DFT results

ordered ReSe0.5Te1.5 (P-1, No. 2); r2SCAN+D3(BJ); hole effective mass (harmonic mean over directions): 0.611 m0
SnHfSr2Ba2S8 (Pm, No. 6); PBEsol (remark: doubtful); hole effective mass (harmonic mean over directions): 0.629 m0
Bi5Sb3O14 (P-1, No. 2); PBEsol (remark: doubtful); hole effective mass (harmonic mean over directions): 1.843 m0
Ca3SiN3 (R-3, No. 148); r²SCAN; hole effective mass (harmonic mean over directions): 1.003 m0; polycrystalline shear modulus in the Voigt-Reuss-Hill approximation: 61.64 GPa; VRH-averaged elastic modulus E: 151.1 GPa; C11: 183.9 GPa; C12: 51.49 GPa; C13: 54.22 GPa
Al6P2As3Sb (Pmm2, No. 25); r²SCAN; hole effective mass (harmonic mean over directions): 0.318 m0; polycrystalline shear modulus in the Voigt-Reuss-Hill approximation: 44.80 GPa; VRH-averaged elastic modulus E: 112.4 GPa; Poisson's ratio (Voigt–Reuss–Hill average): 0.255; Vickers hardness HV from an empirical formula: 6.765 GPa; longitudinal wave speed cL in a polycrystal: 6.300 km/s
V2NbTaPbO11 (R3m, No. 160); r²SCAN; hole effective mass (harmonic mean over directions): 2.049 m0; median ħω of optical transitions: 6.279 eV
CuCs4Br3 (Cmmm, No. 65); PBEsol (remark: doubtful); hole effective mass (harmonic mean over directions): 1.915 m0
Ba2PbF6 (Immm); PBEsol; hole effective mass (harmonic mean over directions): 2.939 m0; polycrystalline shear modulus in the Voigt-Reuss-Hill approximation: 24.62 GPa; VRH-averaged elastic modulus E: 65.75 GPa; Poisson's ratio (Voigt–Reuss–Hill average): 0.336; longitudinal wave speed cL in a polycrystal: 4.107 km/s; polycrystalline shear wave velocity: 2.043 km/s
Cd4Ac4AsP3O4 (I4mm, No. 107); PBEsol; hole effective mass (harmonic mean over directions): 0.293 m0; ΔE_mix vs. P4/nmm AcCdPO and P4/nmm AcCdAsO: 1.079 meV atom⁻¹
ScTaO4 (scandium orthotantalate) (P2/m, No. 10); LDA (remark: doubtful); hole effective mass (harmonic mean over directions): 2.310 m0
Cu2MgGeSe4 (I-42m, No. 121); r2SCAN+D3(BJ); hole effective mass (harmonic mean over directions): 0.272 m0
ordered Hf0.5Ti0.5NiSi (R3m, No. 160); LDA; hole effective mass (harmonic mean over directions): 0.937 m0
Sr3Al2O6 (tristrontium aluminate) (I4/mmm, No. 139); r²SCAN; hole effective mass (harmonic mean over directions): 1.093 m0
Sn3O4 (tritin tetraoxide) (P21/c, No. 14), freestanding sheet, thickness 1 layer; BEEF-vdW; hole effective mass (harmonic mean over directions): 1.924 m0
ordered In0.6Ga0.4P (I-4m2, No. 119); LDA; hole effective mass (harmonic mean over directions): 0.121 m0
InSc3Ga2N6 (P1, No. 1); r²SCAN; hole effective mass (harmonic mean over directions): 3.342 m0; ΔE_mix vs. Imm2 GaIn2N3 and Imm2 GaSc2N3: -3.041 meV atom⁻¹
CdPb4S5 (Immm, No. 71); PBEsol; hole effective mass (harmonic mean over directions): 0.361 m0; polycrystalline shear modulus in the Voigt-Reuss-Hill approximation: 27.65 GPa; VRH-averaged elastic modulus E: 72.26 GPa; Poisson's ratio (Voigt–Reuss–Hill average): 0.306; longitudinal wave speed cL in a polycrystal: 3.644 km/s
HfTeSe4 (C2/m, No. 12), freestanding sheet, thickness 1 layer; r²SCAN; hole effective mass (harmonic mean over directions): 0.277 m0
In3SbS6 (P21/m, No. 11); r2SCAN+SOC; hole effective mass (harmonic mean over directions): 2.640 m0
Mn2HfWO8 (Cmmm); HSEsol (remark: not the ground state); hole effective mass (harmonic mean over directions): 0.773 m0; highest spin moment of any atom: 3.517 μB
Zn4S3Te (I-42m); r2SCAN-L; hole effective mass (harmonic mean over directions): 0.361 m0
ZnMg4CdO6 (Cm, No. 8); LDA (remark: doubtful); hole effective mass (harmonic mean over directions): 2.308 m0
In2Ag4SbAsSe8 (Cm, No. 8); HSE06; hole effective mass (harmonic mean over directions): 1.312 m0; ΔE_mix vs. Aem2 Ag2InSbSe4 and Aem2 Ag2InAsSe4: 1.020 meV atom⁻¹
Be2Ge2PSbAs2 (C2); r2SCAN+rVV10; hole effective mass (harmonic mean over directions): 0.168 m0
SnTl2F2Br4 (C2/m, No. 12); LDA (remark: doubtful); hole effective mass (harmonic mean over directions): 1.238 m0
ordered Ga0.5Al0.5Se0.5S0.5 (P3m1, No. 156), freestanding sheet, 4 monolayers; rVV10; hole effective mass (harmonic mean over directions): 2.984 m0
ZrAg3KSeS3 (R3m, No. 160); r²SCAN; hole effective mass (harmonic mean over directions): 1.084 m0; polycrystalline shear modulus in the Voigt-Reuss-Hill approximation: 10.78 GPa; VRH-averaged elastic modulus E: 28.61 GPa; Poisson's ratio (Voigt–Reuss–Hill average): 0.327; longitudinal wave speed cL in a polycrystal: 3.128 km/s; polycrystalline shear wave velocity: 1.587 km/s
LaLu3O4Bi4S8 (I4mm, No. 107); r2SCAN+D3(BJ); hole effective mass (harmonic mean over directions): 0.340 m0; ΔE_mix vs. P4/nmm LuOBiS2 and P4/nmm LaOBiS2: 6.148 meV atom⁻¹
PtSnO4 (C2/m, No. 12); r2SCAN+rVV10; hole effective mass (harmonic mean over directions): 2.615 m0
ScLiK2Cl6 (I4/m, No. 87); r²SCAN (remark: doubtful); hole effective mass (harmonic mean over directions): 1.915 m0
ordered In0.2Al0.8P0.2Sb0.8 (I-4, No. 82); TASK; hole effective mass (harmonic mean over directions): 0.270 m0
Tl2TeCl4Br2 (I4/m, No. 87); PBEsol; hole effective mass (harmonic mean over directions): 2.204 m0